Within r2SCAN+rVV10, a (10-10)-oriented surface of wurtzite MgSe (P63mc) (top layer MgSe, then MgSe) is found to have a Δz of surface Mg (positive away from the slab center) of -0.52 Å and a Δz of surface Se (positive away from the slab center) of 0.17 Å.
Within r2SCAN+rVV10 with HSE06 band edges, an aluminum-site vacancy in BaGaAlTe4 (P4/nbm) (remark: further charges may be stable) is found to have a zero-phonon line for electron capture in charge state +2 of 1.35 eV, a Franck–Condon shift for electron capture at charge +2 of 0.54 eV, a PL peak position for radiative electron capture by the +2 charge state of 0.82 eV and an emission linewidth at 300 K for electron capture by the +2 charge state of 0.39 eV.